Calculated properties

r²SCAN+rVV10 predicts that one adsorbed Sn atom on an Nb(110) substrate has a shortest distance to an Nb atom at the most stable adsorption site of 2.80 angstrom, an adsorption height at the most stable site, measured from the clean surface's topmost atom of 2.18 angstrom, a q_Bader at the most stable adsorption site of -0.41 e and an unsigned Hirshfeld spin moment of the adatom in its ground-state adsorption site of 0.00 μ_B.